double perovskite LiSm2OsO6 by r²SCAN → average volume of lithium atoms by Bader partitioning 2.9 Å^3, average volume of samarium atoms by Bader partitioning 14.8 Å^3, average volume of osmium atoms by Bader partitioning 10.4 Å^3, average volume of oxygen atoms by Bader partitioning 12.6 Å^3
C4H5LiO6 in P21 by r²SCAN+rVV10 → elastic stiffness C11 39.0 GPa, elastic stiffness C12 19.3 GPa, elastic stiffness C13 23.6 GPa, elastic stiffness C22 33.6 GPa, elastic stiffness C23 14.7 GPa, elastic stiffness C33 76.7 GPa
Ag2ZnSnS4 in I-42m by r²SCAN → elastic stiffness C11 72.1 GPa, elastic stiffness C12 55.4 GPa, elastic stiffness C13 54.3 GPa, elastic stiffness C33 87.1 GPa, elastic stiffness C44 23.0 GPa, elastic stiffness C66 31.2 GPa
Sr2Sn2As2P in C2/m by r²SCAN+rVV10 → average volume of strontium atoms by Bader partitioning 20.4 Å^3, average volume of tin atoms by Bader partitioning 27.2 Å^3, average volume of arsenic atoms by Bader partitioning 36.9 Å^3, average volume of phosphorus atoms by Bader partitioning 33.2 Å^3
BaCuIn6 in P4/mmm by r²SCAN → Ba 5d partial density of states at the Fermi level per eV per Ba atom 0.31, Cu 3d partial density of states at the Fermi level per eV per Cu atom 0.049, In 5s partial density of states at the Fermi level per eV per In atom 0.050, In 5p partial density of states at the Fermi level per eV per In atom 0.20
Rb2NiBr2Cl2 in Cmmm by r²SCAN+U+rVV10 → nearest-neighbour bond length d(Ni–Cl) 2.31 angstrom, nearest-neighbour bond length d(Ni–Br) 2.45 angstrom, nearest-neighbour bond length d(Rb–Cl) 3.31 angstrom
Zr2RuB6 in Pbam by r²SCAN → first-neighbor distance r(B–B) 1.72 angstrom, nearest-neighbour bond length d(Ru–B) 2.29 angstrom, nearest-neighbour bond length d(Zr–B) 2.50 angstrom
YMnSi2 in Cmcm by r²SCAN → DOS at EF 0.27 per eV per atom
Sc2Bi in I4/mmm by r²SCAN → total ms (with SOC) 1.65 μB per formula unit
KPmIn2I6 in R3 by r²SCAN+rVV10 → valence-band separation Ev1 − Ev2 0.55 eV
C30H24CoN4O14 in P-1 by r²SCAN+rVV10 → spin splitting between the valence band edges 0.44 eV, width of the fully spin-polarized energy window above the CBM 0.10 eV
Zr2Pd9Ge in P4/mmm by r²SCAN → Zr 4d partial density of states at the Fermi level per eV per Zr atom 0.23, Pd 4d partial density of states at the Fermi level per eV per Pd atom 0.082, Ge 4s partial density of states at the Fermi level per eV per Ge atom 0.019, Ge 4p partial density of states at the Fermi level per eV per Ge atom 0.55
C15H13ClN2O3 in P-1 by r²SCAN+rVV10 shifted to the HSE06 gap → refractive index at 589 nm for light polarized at 41° to a 1.56, principal refractive index at 589 nm (axis inclined 49° to c) 2.03, principal refractive index at 589 nm (axis inclined 41° to c) 2.38
Cs2Se2Br in C2/m by HSE → theoretical bandgap energy 0.00 eV
VCr3Al in Cm by r²SCAN → absolute value of eQV_zz/h at the aluminum nucleus 3.42 MHz, highest nuclear quadrupole resonance frequency of aluminum 0.982 MHz
C14H13NO3S in P-1 by r²SCAN+rVV10 → compression modulus 12 GPa
Ti8CrBi2 in Immm by r²SCAN → DOS at EF 0.66 per eV per atom
Ba3Pd3Au in C2/m by r²SCAN → atomic volume 29.5 A^3/atom
Pd5B in Cm by r²SCAN → main component Vzz of the EFG tensor at B -0.23 ×10²¹ V/m², η of the EFG at B 0.38, absolute value of eQV_zz/h at the boron nucleus 0.224 MHz, highest nuclear quadrupole resonance frequency of boron 0.114 MHz
ordered MgIn0.5Al0.5 in P4/mmm by r²SCAN → lightness in the CIE L*a*b* color space 94, color coordinate a* -1, color parameter b* -1, C* value in CIELAB color space 1
MgIr3Al2 in Cmmm by r²SCAN → absolute value of eQV_zz/h at the aluminum nucleus 1.63 MHz, highest nuclear quadrupole resonance frequency of aluminum 0.480 MHz
PbZn2F6 in P-31m by r²SCAN shifted to the HSE06 gap → RI (long-wavelength limit) 1.61, high-frequency dielectric constant ε∞ 2.60, n at 589 nm 1.63, static electronic birefringence 0.005, Δn(589 nm) 0.006, constringence 45
AgCu(SeO4)2 in P-1 by r²SCAN+U → main component Vzz of the EFG tensor at Ag -10.1 ×10²¹ V/m², η of the EFG at Ag 0.16, main component Vzz of the EFG tensor at Cu -19.5 ×10²¹ V/m², η of the EFG at Cu 0.07, absolute value of eQV_zz/h at the copper nucleus 104 MHz, highest nuclear quadrupole resonance frequency of copper 52.0 MHz
Sr2Zn(BO3)2 in C2/m by r²SCAN → average volume of strontium atoms by Bader partitioning 15.7 Å^3, average volume of zinc atoms by Bader partitioning 8.8 Å^3, average volume of boron atoms by Bader partitioning 1.6 Å^3, average volume of oxygen atoms by Bader partitioning 13.7 Å^3